Computed values

1. ScBiSe₃ in #11: SevenNet-l3i5 (machine-learned potential) (remark: without LO-TO splitting) top zone-centre optical mode 254 cm-1
2. Sr₂CrO₃H in #71: rVV10+U (remark: not the ground state) calculated bandgap energy 0.5 eV
3. H₆InGaN₂F₆ in #8: r2SCAN minimum distance from H to its nearest neighbors 1.021 Å, longest H bond length in the first coordination shell 1.027 Å
4. B2 CdLa: optB88-vdW calculated bandgap energy 0.0 eV
5. Cd₂HgSSe₂ in #36: SevenNet-l3i5 (machine-learned potential) volume per atom 29 Å³ per atom
6. Gd2Pd6In in P-3m1, -0.75% uniaxial strain along [0001]: HSE06 volume per atom 19 Å³ per atom
7. C₁₂H₁₂Sb₂S₂ in #2, at 3 GPa: rVV10 volume per atom 11 Å³ per atom
8. Pt₅Cu₇ in #8: PBEsol average distance from the Cu site to its 12 nearest neighbors 2.621 Å
9. Cu₃In₂Sb in #38: r2SCAN volumetric mass density 7.997 g/cm3, mean nearest-neighbour distance 2.640 Å, lattice parameter a 4.208 Å, cell length b 4.200 Å, c 12.74 Å, average distance from the Sb site to its 12 nearest neighbors 3.053 Å
10. CaNi2AlAs in I-4m2: HSE06 (remark: doubtful: it includes the strain energy of another functional's geometry) enthalpy of formation -0.5 eV atom⁻¹
11. NaGaGeO4 in I-4: DD-RSH-CAM calculated bandgap energy 7.5 eV
12. La₂AsPO₈ in #82, +1% uniaxial strain along [100]: r2SCAN volume per atom 13 Å³ per atom